Task: estimate the MEAM (force field) result for MnCoNi2 in R3m.
Answer: lowest optical phonon at the zone centre (negative if imaginary) 57.97 cm⁻¹

Q: What does Stillinger-Weber (force field) give for wurtzite zinc monosulfide ((0001)-plane biaxial strain: -1%)?
A: The lowest optical phonon at the zone centre (negative if imaginary) is 84.44 cm⁻¹.

Q: What does r2SCAN+D3(BJ) give for α-SnO in P4/nmm?
A: The lowest optical phonon at the zone centre (negative if imaginary) is 116.8 cm⁻¹.

Q: What does CHGNet 0.3.0 (machine-learned potential) give for Ga2PAs in P3m1, no. 156 (pressure: 4.5 GPa)?
A: The lowest optical phonon at the zone centre (negative if imaginary) is 55.92 cm⁻¹.